DFT results

Compound	Space group	System	Functional	Remark	A_iso(¹⁰¹Ru) [MHz]	¹⁰¹Ru anisotropic hyperfine constant b (A∥ = a + 2b) [MHz]
diamond cubic silicon	Fd-3m, No. 227	Ru in an interstitial position (Ru_i), charge +1, spin 1/2, about D2d symmetry, nucleus: Ru with 10 Si at 2.44 to 2.77 Å, part of the defect and with the most spin	r2SCAN on HSE06 geometries	transition-metal guests' couplings missed their lab check; the orbital term is left out, and may be large	62.8	-14.8